Ge4 Mn1 Ni3 Y2 (space group P-4m2) / r2SCAN meta-GGA / Ni–Ge nearest-neighbor distance: 2.34 Å / Mn–Ge nearest-neighbor distance: 2.48 Å / Y–Ge nearest-neighbor distance: 3.06 Å
Cd2 Mn1 O6 Pu1 (space group R-3) / r2SCAN+U / effective DOS Nv (T = 300 K): 1.8e+19 per cm³ / spacing between the uppermost valence band and the next one of like spin: 0.13 eV / separation of the valence-band edges of the two spin channels: 1.47 eV
MgRh2Ga2 (space group P4/mbm) / r2SCAN meta-GGA / Im ε_inter at ħω = 0.5 eV: 22 / Im ε_inter at ħω = 0.75 eV: 17 / Im ε_inter at ħω = 1 eV: 22 / Im ε_inter at ħω = 1.25 eV: 19 / Im ε_inter at ħω = 1.5 eV: 16 / Im ε_inter at ħω = 2 eV: 16
Ac2 Bi1 K3 Se6 (space group C2/m) / r2SCAN shifted to the HSE06 gap+SOC / RI (long-wavelength limit): 2.44 / clamped-ion dielectric permittivity ε(∞): 5.95 / refractive index at a wavelength of 589 nm: 2.73 / Δn(λ → ∞): 0.155 / double refraction for 589 nm light: 0.243 / Abbe's number: 4.2
Bi2O2Te (space group I4/mmm) / GW (G0W0@HSE06) / calculated direct gap Eg^dir: 1.79 eV / Z factor at the valence band edge: 0.78 / Z(CBM): 0.81
Mg1 Mn1 Te2 (space group R3m) / r2SCAN+rVV10 / volume: 32 Å³ per atom
Pd1 Ru2 Sc4 Zn1 (space group R-3m) / r2SCAN meta-GGA / rigidity modulus: 47.9 GPa / elastic modulus: 128 GPa / ν: 0.33 / ρ_calc: 6.75 g/cm3 / bulk modulus: 128 GPa / elastic anisotropy (universal index): 0.16
monoclinic UMo5O16 / r2SCAN+U / formation energy per atom: -2.2 eV per atom
C11H12N4O3S (space group P-1) / r2SCAN+rVV10 shifted to the HSE06 gap / direct absorption edge (α = 1 μm⁻¹): 3.66 eV / calculated E_onset − Eg: 0.14 eV / direct absorption edge (α = 10 μm⁻¹): 3.79 eV / optical absorption coefficient for vertical transitions at a wavelength of 589 nm: 0.00 per μm / ideal solar cell efficiency for a 0.5 μm thick absorber with direct absorption only: 0.7 %
W3PdB3 (space group Cmcm) / r2SCAN meta-GGA / density of states at the Fermi level: 0.28 per eV per atom
Cu9 La1 Sc2 (space group P6_3/mmc) / r2SCAN meta-GGA / unscreened Drude plasma energy: 3.69 eV / unscreened plasma energy (minimum over polarisation directions): 3.45 eV / lowest plasmon energy: 12.28 eV / plasmonic FOM (−Re ε/Im ε) at 633 nm: 0.83 / solar absorptance of an opaque sample: 33 % / T_vis of a 10 nm film: 39 %
Au1 O6 Pd2 Zn1 (space group Cmmm) / r2SCAN meta-GGA / volume: 11 Å³ per atom
Co2 Cr1 Ni1 (space group P4/mmm) / r2SCAN meta-GGA / unscreened Drude plasma energy: 4.51 eV / lowest plasmon energy: 11.10 eV / plasmonic FOM (−Re ε/Im ε) at 633 nm: 0.02 / solar absorptance of an opaque sample: 34 % / T_vis of a 10 nm film: 9 % / hyperbolic window width: 0.00 eV
Mg5ZnSn4 (space group P4/mmm) / r2SCAN meta-GGA / ratio of absorption cross-section to particle volume for a small sphere suspended in water at wavelengths of 400 to 700 nm: 10 μm²/μm³ / ratio of absorption cross-section to particle volume for a small sphere suspended in water at wavelengths of 700 to 1350 nm: 0.68 μm²/μm³
SrLaSn2 (space group Pmc21) / r2SCAN meta-GGA / main component Vzz of the EFG tensor at Sr: 1.33 ×10²¹ V/m² / Sr-site field-gradient asymmetry parameter: 0.39 / magnitude of e²qQ/h at the Sr site: 9.80 MHz / highest zero-field quadrupole resonance frequency of the Sr nuclei: 1.61 MHz / main component Vzz of the EFG tensor at La: 5.77 ×10²¹ V/m² / La-site field-gradient asymmetry parameter: 0.48
Sr3Cu2Si3 (space group Cmcm) / r2SCAN meta-GGA / bare plasma frequency ωpl: 2.54 eV / √⟨v_F²⟩: 3.38 ×10⁵ m/s / product of electrical resistivity ρ and carrier mean free path λ: 28.6 ×10⁻¹⁶ Ω m² / lowest plasma frequency ωp: 1.33 eV / maximum plasma frequency: 3.78 eV / ρ × λ (best axis): 15.0 ×10⁻¹⁶ Ω m²